{"formula": "2H-MoSe2", "sg": "P63/mmc", "xc": "HSE06 hybrid DFT", "computed least direct gap [eV]": 1.80, "computed band gap with spin-orbit coupling [eV]": 1.57, "experiment": "smallest direct gap 1.42 eV (bulk), band gap 1.1 eV (indirect)"}
{"formula": "tetragonal RbSi2O3(AsO4)", "sg": "No. 84", "xc": "HSE06 hybrid DFT", "computed least direct gap [eV]": 5.74}